Computed values

Task: estimate the DFT-r2SCAN result for a (10-11)-oriented surface of Rh4FeSi2 [R-3m] (film 3.5 angstroms in thickness).
Answer: density of states within about 0.2 eV of the Fermi energy 0.519 states/eV per atom and max. atomic spin moment m_s 3.359 μB

Task: estimate the rVV10 result for a (100) film of La2IrGe (about 11 Å thick (on the ordered crystal's own axes)).
Answer: density of states within about 0.2 eV of the Fermi energy 0.853 states/eV per atom

Task: estimate the rMS-RPBEl result for a (110)-oriented surface of Ga2AuLa3 [P4/mmm] (film 7.9 angstroms in thickness).
Answer: density of states within about 0.2 eV of the Fermi energy 0.969 states/eV per atom

Q: What does r²SCAN+SOC give for a (110)-oriented surface of AgTi2Zr3 [P4/mmm] (film 8.7 angstroms in thickness)?
A: The density of states within about 0.2 eV of the Fermi energy is 1.385 states/eV per atom.

Task: estimate the HISS+SOC result for a (110)-oriented surface of MoV [Pm-3m] (film 6.4 angstroms in thickness).
Answer: density of states within about 0.2 eV of the Fermi energy 0.719 states/eV per atom

Q: What does HISS give for the (10-10) surface of BaMgAu2Zn2 [P-3m1] (3.9 Å film) (remark: doubtful)?
A: The density of states within about 0.2 eV of the Fermi energy is 0.281 states/eV per atom.

Q: What does HISS give for a (110)-oriented surface of Ni4Pd [I4/mmm] (film 9.0 angstroms in thickness) (remark: doubtful: the cells may be in different spin or electronic states, so their differences needn't come from the stated change)?
A: The density of states within about 0.2 eV of the Fermi energy is 0.163 states/eV per atom, the degree of spin polarisation around E_F is 5.48 % and the max. atomic spin moment m_s is 1.028 μB.

Task: estimate the DFT-HSE06 result for a (11-20)-oriented surface of NbZnF6 [P312] (film 10.0 angstroms in thickness).
Answer: density of states within about 0.2 eV of the Fermi energy 0.558 states/eV per atom

Q: What does DFT-r2SCAN give for the (100) surface of Ti2Ir [I4/mmm] (4.6 Å film)?
A: The density of states within about 0.2 eV of the Fermi energy is 1.279 states/eV per atom.

Q: What does SG4 give for a (100) film of SrZn2As2 (about 8 Å thick (on the ordered crystal's own axes), with Sb for the outermost As)?
A: The density of states within about 0.2 eV of the Fermi energy is 0.344 states/eV per atom.

Task: estimate the HISS result for a (100)-oriented surface of MoSi2-type AlAu2 (film 11.7 angstroms in thickness).
Answer: density of states within about 0.2 eV of the Fermi energy 0.195 states/eV per atom

Q: What does r²SCAN+D4 give for the (110) surface of Mg4Ga2N [I41/amd] (7.5 Å film) (remark: doubtful)?
A: The density of states within about 0.2 eV of the Fermi energy is 0.408 states/eV per atom.

Q: What does TM give for a 2D sheet of MnTi2Te6 [C2/m] (layer count 2)?
A: The density of states within about 0.2 eV of the Fermi energy is 0.444 states/eV per atom, the degree of spin polarisation around E_F is 20.21 % and the max. atomic spin moment m_s is 3.134 μB.

Task: estimate the DFT-PBEsol result for a (10-10)-oriented surface of Ag2PtMg6 [P-3m1] (film 16.2 angstroms in thickness) (remark: doubtful: the cells may differ in a second way, such as a distortion that only some of them made, so their differences needn't come from the stated change).
Answer: density of states within about 0.2 eV of the Fermi energy 0.419 states/eV per atom

Q: What does DFT-r2SCAN give for the (100) surface of Zr4IrGa [I422] (6.6 Å film)?
A: The density of states within about 0.2 eV of the Fermi energy is 0.865 states/eV per atom.

Q: What does DFT-HSE06 give for a (100)-oriented film of In2Au2Ca (film thickness ~9 Å, plane indexed on the ordered lattice)?
A: The density of states within about 0.2 eV of the Fermi energy is 0.508 states/eV per atom.

Task: estimate the DFT-PBEsol result for a (001)-oriented surface of Cu2V [I4/mmm] (film 11.3 angstroms in thickness).
Answer: density of states within about 0.2 eV of the Fermi energy 1.058 states/eV per atom

Task: estimate the DFT-HSE06 result for a (10-10)-oriented surface of PtLa2As2 [P63/mmc] (film 15.0 angstroms in thickness).
Answer: density of states within about 0.2 eV of the Fermi energy 0.161 states/eV per atom

Task: estimate the DFT-r2SCAN result for a (101)-oriented surface of Al3CuCo2 [P4/mmm] (film 13.4 angstroms in thickness) (remark: doubtful: the cells may be in different spin or electronic states, so their differences needn't come from the stated change).
Answer: density of states within about 0.2 eV of the Fermi energy 0.491 states/eV per atom

Task: estimate the DFT-PBEsol result for a (101)-oriented surface of PdNb [P4/mmm] (film 6.9 angstroms in thickness) (remark: doubtful).
Answer: density of states within about 0.2 eV of the Fermi energy 1.060 states/eV per atom

Q: What does vdW-DF3-opt1 give for a (100)-oriented surface of Sc2Y2La [P4/mbm] (film 9.1 angstroms in thickness)?
A: The density of states within about 0.2 eV of the Fermi energy is 1.986 states/eV per atom.

Task: estimate the DFT-PBEsol result for ZrW4Mo5 [P4/mmm].
Answer: density of states within about 0.2 eV of the Fermi energy 0.573 states/eV per atom

Q: What does N12 give for a (100)-oriented surface of MoTa2Si2 [P4/mbm] (film 9.8 angstroms in thickness)?
A: The density of states within about 0.2 eV of the Fermi energy is 0.492 states/eV per atom.

Task: estimate the DFT (LDA) result for a (11-20)-oriented surface of GaTi2C [R-3m] (film 7.6 angstroms in thickness).
Answer: density of states within about 0.2 eV of the Fermi energy 0.746 states/eV per atom